{"formula": "fluorinated monoclinic ZrO2(-111), with 18.0 F per nm²", "case": "surface Zr atom (bonded to 3 O and 4 F; 2.3 Å below the surface's top heavy atom; one of 3 alike)", "xc": "HSE06 ΔSCF on r²SCAN+rVV10 geometries", "remark": "its lab check passed, but had no case like this; the surface is metastable, as it has a lower form; its calibration, in a metal, may not carry over; less sure for a transition metal in a compound", "core-level Zr 3d5/2 binding energy (from the vacuum level, calibrated to one measured line) [eV]": 190.06}
{"formula": "W", "sg": "Im3̄m, cubic", "case": "hop of a single Ir impurity into an adjacent W vacancy, jump vector (0.5, 0.5, 0.5) in fractional coordinates, jump length 2.74 Å", "xc": "PBEsol + a wind-force scattering model", "remark": "the same calculation in r2SCAN missed its lab check; its sign is often wrong in transition metals", "electron-wind coefficient K, the wind's effective charge times the resistivity (negative if pushed along the electron flow) (current along the jump) [μΩ cm]": -351}
{"formula": "one Ni atom on free-standing single-layer h-BN with an SW (55-77) defect", "case": "at the site where it settles coming from above", "xc": "r²SCAN+rVV10", "remark": "this method missed its lab check; the atom heals the defect", "height above the sheet's mid-plane [Å]": 1.57}
{"formula": "gaseous SnMe3(NCO)", "case": "name: (isocyanato)trimethyltin", "xc": "r²SCAN-D4//ωB97X-D3(BJ)", "remark": "not checked against measurements", "vertical ionization energy [eV]": 9.22, "adiabatic ionization energy [eV]": 8.85, "adiabatic electron affinity [eV]": 0.28, "anion vertical detachment energy [eV]": 1.98}
{"formula": "gas-phase reaction Ga(OtBu)3 + NH3 → Ga(NH2)(OtBu)2 + tBuOH", "xc": "transition-state theory on r²SCAN-D4//PBE0-D3(BJ)", "remark": "not checked against measurements; the saddle lies below the separated products; the reactants first form a complex; the barrier from the reactants' complex may be much higher", "log10 of the rate per molecule in s⁻¹ under 100 Pa of the co-reactant (200 °C)": 5.5, "log10 of the rate per molecule in s⁻¹ under 100 Pa of the co-reactant (300 °C)": 4.9, "log10 of the rate per molecule in s⁻¹ under 100 Pa of the co-reactant (400 °C)": 4.6}
{"formula": "amorphous InGaZnO_x (In/Ga/Zn molar ratio 1/3/6)", "case": "Ga atom (neighbours O at 1.80, 1.83, 1.88 and 1.90 Å; nearest metal Zn at 3.11 Å; 4.53 Å from the defect) at an O vacancy (charge +1; the missing O was bonded to 1 Ga and 3 Zn; nearest metals Zn at 1.7 Å, Zn at 2.0 Å, Zn at 2.6 Å, Ga at 2.7 Å and Ga at 3.4 Å)", "xc": "LAK on r²SCAN geometries", "remark": "not checked against measurements; a learned potential made the glass; the isotropic part lacks core polarization; this form is never the stable one in HSE06", "isotropic ⁶⁹Ga hyperfine coupling [MHz]": 32.0, "principal ⁶⁹Ga hyperfine value (smallest in size) [MHz]": 29.6, "principal ⁶⁹Ga hyperfine value (middle in size) [MHz]": 29.8, "principal ⁶⁹Ga hyperfine value (largest in size) [MHz]": 36.5}
{"formula": "decomposition of chemisorbed or physisorbed CH₄ to surface-bound CH₃ and H on Al/Ni-terminated NiAl(110)", "xc": "optB88-vdW//rev-vdW-DF2", "remark": "not checked against measurements", "reaction energy (each species adsorbed separately) [eV]": 0.72}
{"formula": "adlayer of TiCp on Si-terminated TiSi(210) (axes b < c < a)", "case": "surface cell area 1.95 nm²", "xc": "r²SCAN+rVV10//rev-vdW-DF2", "remark": "not checked against measurements; may be too high, as it was run without spin", "mean formation energy per adsorbate (1.0 per nm², against Ti(s), CH4(g) and H2(g)) [eV]": 4.75, "mean formation energy per adsorbate (2.1 per nm², against Ti(s), CH4(g) and H2(g)) [eV]": 4.78}
{"formula": "gaseous Ta(OH)", "xc": "r²SCAN-D4//PBE0-D3(BJ)", "remark": "spin-orbit coupling is treated only roughly", "energy of the quintet relative to the triplet [kJ/mol]": 6.7, "energy of the broken-symmetry singlet relative to the triplet [kJ/mol]": -0.8}
{"formula": "amorphous Si₃N₄ with 4.3×10¹⁴ cm⁻² NH₂ and 4.3×10¹⁴ cm⁻² NH", "case": "reaction N-H* + Ti(NMe2)4 → N-Ti(NMe2)3* + HNMe2 (Ti(NMe2)4 = tetrakis(dimethylamido)titanium) at a full inhibitor layer of acetylacetone (enol) (bound by Hacac + NH2* → C5H7O2* + NH3; 3.4 per nm²), surface cell area 1.16 nm², p = 10 Pa", "xc": "transition-state theory on optB88-vdW//r²SCAN+rVV10", "remark": "not checked against measurements; from a constrained structure, not a true saddle; its edge-sharing tetrahedra may be unusually reactive; one patch of a glass that a learned potential made; the final products' energy is unknown; the slab has a lower form; with estimated vibrations", "log10 of the net rate per site in s⁻¹, ignoring competing reactions (150 °C)": -78.7, "log10 of the net rate per site in s⁻¹, ignoring competing reactions (250 °C)": -64.4, "log10 of the net rate per site in s⁻¹, ignoring competing reactions (350 °C)": -54.7}
{"formula": "rutile cell of 8 TiO₂ formula units with 2 Ti replaced with Ga and 1 O atom removed", "case": "coherent (110) epitaxy on IrO₂, most stable of the configurations tested, P1, ideal rutile setting with a ≤ b, single-domain state at 0 K, strain held fixed", "xc": "DFT (PBEsol)", "remark": "the same calculation in r2SCAN+rVV10 missed its lab check; for one orientation of the dopants; the cell is polar, so this may be a frozen ferroelectric's response; undoped rutile TiO2 comes out much too soft", "mean static permittivity": 78.9, "static permittivity normal to the film": 79.7, "static permittivity along a": 54.0, "static permittivity along b": 72.9, "static permittivity along c": 110}
{"formula": "amorphous InGaZnO4 (cooled at 3 K/ps)", "case": "Zn atom (bonded to 4 O; 3.29 Å from the defect) at an O vacancy holding two H (charge +2; as one H on metal and a hydroxyl; the missing O was bonded to 2 In, 1 Ga and 1 Zn; nearest metals Ga at 1.9 Å, Zn at 2.1 Å, In at 2.3 Å, In at 2.5 Å and Zn at 3.3 Å)", "xc": "DFT (r2SCAN)", "remark": "such values missed their lab check; a learned potential made the glass", "quadrupole coupling C_Q of ⁶⁷Zn [MHz]": 18.9, "field-gradient asymmetry η": 0.44}
{"formula": "F + As system (two neutral atoms in free space)", "case": "lowest electronic state identified", "xc": "scalar-relativistic r²SCAN", "highest occupied orbital energy (0.15 Å apart) [eV]": -2.79, "highest occupied orbital energy (0.2 Å apart) [eV]": -3.24, "highest occupied orbital energy (0.25 Å apart) [eV]": -3.03, "highest occupied orbital energy (0.3 Å apart) [eV]": -3.09, "highest occupied orbital energy (0.35 Å apart) [eV]": -3.58, "highest occupied orbital energy (0.4 Å apart) [eV]": -4.43}
{"formula": "surface decomposition of CH₃OH* to CH₃O* + H* on the Si termination of TaSi₂(101̄2)", "xc": "harmonic transition-state theory on optB88-vdW//rev-vdW-DF2", "remark": "the same calculation in rev-vdW-DF2 missed its lab check on barriers; the surface itself rearranges", "log10 of the forward rate constant in s⁻¹ (200 °C)": 10.2, "log10 of the forward rate constant in s⁻¹ (300 °C)": 10.8, "log10 of the forward rate constant in s⁻¹ (400 °C)": 11.1, "log10 of the backward rate constant in s⁻¹ (300 °C, per site at unit coverages)": 0.1, "log10 of the reaction probability per collision from the gas (300 °C)": -0.8}
{"formula": "monolayer H-MoTe2 on a polar monolayer of α-In2Se3", "case": "2×2 on √3×√3 cells, rotated by 30°, the polar layer strained to fit, the polar layer's dipole towards H-MoTe2, which lies on its fourfold side", "xc": "rev-vdW-DF2 with spin-orbit coupling", "remark": "not checked against measurements", "valence band maximum relative to the vacuum above (at K in the supercell's folded zone) [eV]": -4.961, "share of the valence band maximum on layer 1 from the bottom [%]": 0.00, "share of the valence band maximum on layer 2 from the bottom [%]": 100, "conduction band minimum relative to the vacuum above (at Γ in the supercell's folded zone) [eV]": -4.337, "share of the conduction band minimum on layer 1 from the bottom [%]": 85, "share of the conduction band minimum on layer 2 from the bottom [%]": 15}
{"formula": "monoclinic HfO₂", "case": "hydrogen interstitial, charge 0, spin 1/2, about C1 symmetry, nucleus: O with 3 Hf at 2.04 to 2.14 Å and 1 H at 2.20 Å, 2.2 Å from the atom with the most spin", "xc": "r²SCAN on HSE06 geometries", "remark": "this charge is never the stable one", "net spin on the atom (in its Voronoi cell) [electrons]": 0.062}
{"formula": "Rb + Hg system (two neutral atoms in free space)", "case": "lowest electronic state found, head-on collision, vs. center-of-mass energy", "xc": "scalar-relativistic PBE0", "remark": "not checked against measurements", "distance of closest approach (at 1000 eV) [Å]": 0.719, "distance of closest approach (at 3000 eV) [Å]": 0.523}
{"formula": "α-AlF₃(011̄2) at the hexacoordinated surface site", "case": "ligand transfer F* + SiCl4 → Cl* + SiFCl3, which hands Cl to a top Al atom (originally bonded to 6 F; already with 1 Cl in place of as many F), 1.92 nm² surface cell", "xc": "HSE06-D3(BJ)//r²SCAN+rVV10", "remark": "not checked against measurements; the product has a lower form", "reaction energy (from the separated reactants to the separated products) [eV]": 1.59, "desorption energy of the gaseous product [eV]": 1.20}
{"formula": "gaseous TiHCl", "case": "name: chlorohydridotitanium", "xc": "B2GP-PLYP-D3(BJ)//ωB97X-D3(BJ)", "remark": "not checked against measurements", "vertical ionization energy [eV]": 8.11, "adiabatic ionization energy [eV]": 7.82, "vertical electron affinity [eV]": 0.66}
{"formula": "reaction Ti(CH3CH(CH3)O)(CH3C(CH3)O)* → Ti(CH3CH(CH3)O)* + CH3C(CH3)O* on Si/Ti-terminated C54-TiSi2(131) (axes a < b < c)", "xc": "harmonic transition-state theory on r²SCAN+rVV10//rev-vdW-DF2", "remark": "the same calculation in rev-vdW-DF2 missed its lab check on barriers; the saddle has no imaginary mode on a rigid slab; the barrier may be too low, as DFT didn't follow the whole path", "log10 of the forward rate constant in s⁻¹ (200 °C)": -7.6, "log10 of the forward rate constant in s⁻¹ (300 °C)": -3.8, "log10 of the forward rate constant in s⁻¹ (400 °C)": -1.1, "log10 of the backward rate constant in s⁻¹ (300 °C, per site at unit coverages)": 6.6}
{"formula": "YAl₃N₄ (yttrium aluminum nitride)", "sg": "Cm, monoclinic", "case": "zinc substitutional on aluminum, ordered compound, not a random alloy, Wyckoff site 2a, 4 × N at d_avg = 1.96 Å", "xc": "DFT (r2SCAN)", "remark": "this charge state isn't settled", "distance from the Zn atom to its nearest neighbour, N (charge +3) [Å]": 1.91, "displacement of the Zn atom from the lattice site (charge +3) [Å]": 0.71, "distance from the Zn atom to its nearest neighbour, N (charge 0) [Å]": 2.05, "displacement of the Zn atom from the lattice site (charge 0) [Å]": 0.08, "distance from the Zn atom to its nearest neighbour, N (charge -1) [Å]": 2.07, "displacement of the Zn atom from the lattice site (charge -1) [Å]": 0.04}
{"formula": "hydroxylated α-Al2O3(0001), with 15.3 bridging OH per nm²", "case": "O atom (in F4HMoO; bonded to H and Mo; accepting 2 H bonds from O) of the adsorbed product of the step O-MoF5* + H2O → O-MoF4(OH)* + HF (earlier: MoF6 binds at O-H and loses F as HF), coverage 0.73 per nm²", "xc": "r²SCAN on r²SCAN+rVV10 geometries", "remark": "the product may have lower forms", "Bader charge of O (ground state) [e]": -1.16}
{"formula": "m-HfO₂(010) with TiN(001) top and bottom electrodes", "case": "O atom (bonded to 3 Hf at 2.02 to 2.09 Å; 2.5 Å from the defect's centre; 4.3 Å into the monoclinic HfO2(010) from the electrode's outer plane) at interstitial O (2.1 Å into the monoclinic HfO2(010) from the electrode's outer plane) in a stack", "xc": "r²SCAN ΔSCF", "remark": "atoms' shifts narrowly missed their lab check; one small model of the interface; the stack has a lower, rebuilt form; includes a wider rearrangement of the stack; atoms move off their sites; the oxide's binding energies are probably too high", "core-level O 1s binding energy (from the Fermi level, calibrated to one measured line) [eV]": 530.92}
{"formula": "excess oxygen atom in a-Ta₅₀C₂₅N₂₅", "case": "single supercell, highest TS on the easiest percolation path, d(Ta) = 2.04, 2.08, 2.09 Å", "xc": "DFT (r2SCAN)", "remark": "a learned potential made the glass", "Bader charge of O [e]": -1.26, "rough partial volume of O [Å³]": 8.6, "largest displacement of a host atom (one of N) [Å]": 1.66}
{"formula": "Cu₂Sb (copper antimonide)", "sg": "P4/nmm, tetragonal", "xc": "DFT (PBEsol)", "remark": "not checked against measurements", "ballistic conductance per area (across the (001) plane) [×10¹⁵ S/m²]": 0.613, "ballistic conductance per area (across the (100) plane) [×10¹⁵ S/m²]": 0.714, "ballistic conductance per area (across the (110) plane) [×10¹⁵ S/m²]": 0.695, "ballistic conductance per area (across the (101) plane) [×10¹⁵ S/m²]": 0.677, "ballistic conductance per area (across the (111) plane) [×10¹⁵ S/m²]": 0.680, "ballistic conductance per area (mean over all planes) [×10¹⁵ S/m²]": 0.675}
{"formula": "Y in place of Hf paired with a vacancy of O at the 180° domain wall on (100) in polar orthorhombic (Pca21) HfO2", "case": "with the tetragonal pattern reversed and the polar layers in register, charge +1, defect at (0, 0, 0) and (0.25, -0.25, -0.25) of the non-polar parent's cell, 3-fold O site, one defect per 51 Å² of wall, wall moving with oxygen crossing the cation plane", "xc": "r²SCAN on r²SCAN+rVV10 geometries", "remark": "not checked against measurements; the defect changes its form as the wall passes; a layer can be half reversed, so the wall's places are only nominal; the wall slides freely from some places; uncorrected for its images' field, which can attract the wall", "highest overall climb for the wall to pass the defect (easier direction) [eV]": 1.164, "highest overall climb for the wall to pass the defect (harder direction) [eV]": 1.331}
{"formula": "the gas-phase oxidative addition RhCl3 + H2 → RhH2Cl3", "xc": "ωB97X-D3(BJ)", "remark": "a ground state's spin is unsure", "transition-state entropy at 298 K and 1 bar (relative to the separated reactants, singlet path, step 2 of 2) [J/(mol K)]": -116.5, "zero-point contribution to the transition-state enthalpy (relative to the separated reactants, singlet path, step 2 of 2) [kJ/mol]": 15.4}
{"formula": "OH-terminated amorphous SiO₂ (4.1 OH nm⁻²)", "case": "reaction O-H* + Mo(MeCp)(CO)2(NO) → O-Mo(CO)2(NO)* + MeCpH (Mo(MeCp)(CO)2(NO) = dicarbonyl(methylcyclopentadienyl)(nitrosyl)molybdenum), surface cell area 1.45 nm², p = 10 Pa", "xc": "transition-state theory on rev-vdW-DF2//r²SCAN+rVV10", "remark": "this method missed its lab check on sticking probabilities; one patch of a glass that a learned potential made; the slab has a lower form", "log10 of the net rate per site in s⁻¹, ignoring competing reactions (150 °C)": -11.1, "log10 of the net rate per site in s⁻¹, ignoring competing reactions (250 °C)": -9.2, "log10 of the net rate per site in s⁻¹, ignoring competing reactions (350 °C)": -7.9, "log10 of the net rate per site in s⁻¹, ignoring competing reactions (450 °C)": -6.9}
{"formula": "Ni at the Mo(110)/TiN(111) coincidence interface with Ti-terminated TiN", "case": "solute coverage 1 atom per 0.98 nm², 14:13 coincidence cell, 0.8° rotation, TiN strained 0.2% and -2.7%", "xc": "DFT (r2SCAN)", "remark": "not checked against measurements; an idealized interface, with no sites tried inside the TiN", "free-surface segregation energy from a substitutional site in bulk Mo (negative if bound) (solute on the TiN fracture surface) [eV]": -0.65}
{"formula": "an extra Tl atom in hydrogenated amorphous silicon nitride (SiN:H) with 20% H", "case": "charge +2, mean over cells' lowest sites", "xc": "DFT (r2SCAN)", "remark": "the glass is a bond-switching model; charge or spin leaves the guest in some cells; the guest binds to a flaw of the glass in some cells", "Bader charge of Tl [e]": 0.70, "net spin moment [μB]": 1}
{"formula": "dissociative attachment (e + OsH → Os⁻ + H, gas phase)", "xc": "r²SCAN-D4//ωB97X-D3(BJ)", "remark": "not checked against measurements", "thermochemical threshold energy at 0 K [eV]": 1.60}
{"formula": "formation of GeF₃Cl and Ge(OH)₄ from HCl and Ge(OH)₃(OGeF₃) in aqueous solution", "case": "purely implicit solvation in pure water, undissociated molecules at 1 M", "xc": "DLPNO-CCSD(T)/CBS//B3LYP-D4 plus ωB97M-V/SMD solvation", "remark": "checked against only a few measurements", "Gibbs energy of reaction at 25 °C [kJ/mol]": -19.0}